DFT results

With DFT (r2SCAN), we obtain for zincblende magnesium selenide a band edge's slope at 300 K (conduction edge at a fixed lattice) of -0.37 meV/K, a band edge's zero point shift (conduction edge at a fixed lattice) of -57 meV and a band edge's shift at 300 K (conduction edge at a fixed lattice) of -138 meV.
Calculations on Y2SiO7C (space group P-1, No. 2) (600 K) with DFT (r2SCAN) yield a frequency below which heat is carried (50%) of 70 cm-1 and a frequency below which heat is carried (90%) of 242 cm-1.
Calculations on p-type carriers in spinel cadmium indium oxide with HSE06 with spin–orbit coupling yield a Seebeck coefficient at 600 K (doping 1e+18 per cm³) of 894 μV/K, a Seebeck coefficient at 600 K (doping 1e+19 per cm³) of 696 μV/K, a Seebeck coefficient at 600 K (doping 1e+20 per cm³) of 497 μV/K and a Seebeck coefficient at 600 K (doping 1e+21 per cm³) of 299 μV/K.
With r²SCAN+U, we obtain for MoZrGaO6 (space group P42nm, No. 102) (300 K) a median free path (heat carriers) of 8.4 nm, a median speed (heat carriers) of 3.6 km/s and a median lifetime (heat carriers) of 2.4 ps.
With r²SCAN+rVV10, we obtain for In4CdAs4Se (space group R3m, No. 160) a mean phonon frequency of 142 cm-1, a Debye temperature of the mean phonon frequency of 272 K, a widest phonon gap of 10 cm-1, a zero point energy of 26.3 meV/atom and an isochoric specific heat at 298 K of 0.250 J/(g K).
Calculations on PrPdP (space group P63/mmc) with DFT (r2SCAN) yield a formation energy of -1.4 eV per atom.
With HSE06 with spin–orbit coupling, we obtain for p-type carriers in YLiSe2 (space group R-3m, No. 166) a Seebeck coefficient at 600 K (doping 1e+18 per cm³) of 609 μV/K, a Seebeck coefficient at 600 K (doping 1e+19 per cm³) of 411 μV/K, a Seebeck coefficient at 600 K (doping 1e+20 per cm³) of 223 μV/K and a Seebeck coefficient at 600 K (doping 1e+21 per cm³) of 77 μV/K.
Calculations on CeSe2S (space group P21/m, No. 11) (600 K) with r²SCAN+rVV10 yield a lattice thermal conductivity of 0.97 W/(m K), an isotopically pure lattice thermal conductivity of 0.97 W/(m K), a lattice thermal conductivity in 100 nm grains of 0.83 W/(m K), a lattice thermal diffusivity of 0.62 mm²/s, an isochoric heat capacity of 1.56 MJ/(m³ K) and a heat capacity weighted anharmonic linewidth percent of frequency of 6.9.
With DFT (r2SCAN), we obtain for Ti2La6O5S8 (space group P21/m, No. 11) (remark: has imaginary modes) an electronic permittivity of 6.63, a refractive index of 2.58, a birefringence of 0.042, a reflectance below the gap of 0.194, an electronic polarisability of 65.3 Å³ per formula unit and a highest polar longitudinal frequency of 720 cm-1.
Calculations on Li3PS4 (space group Pmn21) with DFT (r2SCAN) yield an energy above hull of 0.0 meV/atom, a cohesive energy of 3.57 eV/atom and a density of 1.90 g/cm³.
With r²SCAN+rVV10, we obtain for Pt2Se3 (space group R-3m) a percent change of axes for 1 percent of volume (a) of 0.04 and a percent change of axes for 1 percent of volume (c) of 0.91.
Calculations on MnCuO3 (space group P-1, No. 2) (300 K) with r²SCAN+U yield a median free path (heat carriers) of 65 nm, a median speed (heat carriers) of 3.7 km/s and a median lifetime (heat carriers) of 14 ps.